c-In₂O₃, Sr on the In site, substitutional site 8a, coordination number 6 with O ligands, mean bond length at the site 2.18 Å by DFT-r2SCAN => net atomic charge of Sr from Bader analysis, defect charge state +1 1.61 e, net atomic charge of Sr from Bader analysis, defect charge state -1 1.59 e
As2 Se3 (space group C2/m, no. 12), Sr on the As site, Wyckoff letter i, multiplicity 4, bonded to 3 Se, mean bond length 2.47 Å by r2SCAN+rVV10 => net atomic charge of Sr from Bader analysis, defect charge state -1 1.46 e